DFT results

α-quartz SiO2(0001) with 9.7 geminal silanols per nm², after 9.7 exchanges per nm² of OH for F, one impact of a neutral 50 eV Ar atom, incident along the normal, on a line that passes 1.19 Å from F 1.3 Å above the top and 1.39 Å from Si at the top, slab at 0 K, depths below the host's highest atom, negative above it / r²SCAN molecular dynamics (remark: one trajectory, not a mean) / potential energy change at 0.8 fs -0.01 eV / potential energy change at 5 fs 0.10 eV / potential energy change at 9.2 fs 1.19 eV / potential energy change at 13.5 fs 5.94 eV / potential energy change at 18.2 fs 7.34 eV / potential energy change at 23.2 fs 4.20 eV
AlMeCl2 adsorbed on bare monoclinic HfO2(-111), molecular adsorption, coverage 0.76 nm⁻² / r²SCAN+rVV10 / surface preparation energy (distortion to the adsorption geometry) 0.83 eV / E_def(adsorbate) 0.92 eV / interaction energy between the distorted adsorbate and distorted surface -5.19 eV / nonlocal correlation contribution to the adsorption energy (dispersion) -0.42 eV